Crystal	Symmetry	Case	measured	Theory	Formation energy from the elements [eV atom⁻¹]
Cr2VO5	C2/c	-	-	r2SCAN	-2.47
Rb4(O2)Br2	I4/mmm	-	-	r2SCAN+rVV10	-1.57
SrI2	R-3	-	SrI2 (Pbca): formation enthalpy -558.1 kJ/mol (298 K)	r2SCAN+rVV10	-1.87
LiFe2RuO6	R3	-	-	r2SCAN+rVV10	-1.60
CsTl4Br5	P4/mmm	-	-	r2SCAN+rVV10	-1.17
Mg3Fe3O8	C2/m	-	-	r2SCAN+U	-2.19
RbV3(SO4)2(OH)6 jarosite	-	-	-	r2SCAN+U	-1.82
Rb3NiO2	P3121	-	-	r2SCAN	-1.10
LiTa2C3	C2/m	-	-	r2SCAN	-0.13
SrB2O4	C2/c	-	-	PBE	-2.71
NiFe2VO6	Pc	-	-	r2SCAN	-1.84
Tl3Hg2Sc2F11	C2/m	no spin	-	r2SCAN+rVV10	-2.82
CrVTeBr3	C2/m	-	-	r2SCAN+U+rVV10	-0.82
Ni2InSbO6	R3	-	-	r2SCAN+U	-1.58
ScO2	P42/mnm	-	-	PBE	-2.54
FePtAu	P4mm	-	-	r2SCAN	-0.20
beta-Nb2C	P-31m	-	Nb2C (α, orthorhombic): formation enthalpy -0.6436 eV/atom	PBE	-0.51
TlCd4AsSe4	R3m	spin-unpolarized	-	r2SCAN+rVV10	-0.55
Na2BeNF	P63/mmc	-	-	r2SCAN	-1.55
Ag17Te2	P-1	-	-	r2SCAN+rVV10	0.00
Th2FeOs3	P63/mmc	-	-	r2SCAN	-0.18
MnCrOs2O5F3	Pmn21	-	-	r2SCAN	-1.91
Fe4Co5Ge3	P3m1	-	-	r2SCAN	-0.18
K2NiBr6	C2/m	-	-	r2SCAN+rVV10	-1.07